DFT results

r2SCAN run on Zn₅SeS₄ in P3m1 finished: piezoelectric stress coefficient e33 maximized over crystal orientation = 0.15 C/m², largest longitudinal piezoelectric modulus d = 1.7 pC/N, maximum shear piezoelectric response d_shear = 3.3 pC/N, abs(dh) = 0.5 pC/N, max. longitudinal piezo voltage constant g = 21.8 mV m/N, largest electromechanical coupling k_t² = 0.2 %
r2SCAN with spin–orbit coupling run on gamma-ErH₃, n-type conduction (remark: The undoped crystal's own electrons and holes change the coefficient by 10 μV/K or more up to 10¹⁹ per cm³ at 300 K, up to 10²⁰ at 600 K and up to 10²⁰ at 900 K, and the second set's often at heavier doping and lower temperature too. Those values, of which some even have their sign reversed, hang on the gap, and on giving electrons and holes the same relaxation time. r2SCAN can close a real gap. In the DFT code and without spin-orbit coupling, HSE06 gives these bands a gap of 0.15 eV) finished: thermoelectric power (TEP) at 900 K with doping of 1e+18 per cubic centimetre = 9 μV/K, thermoelectric power (TEP) at 900 K with doping of 1e+19 per cubic centimetre = -3 μV/K, thermoelectric power (TEP) at 900 K with doping of 1e+20 per cubic centimetre = -86 μV/K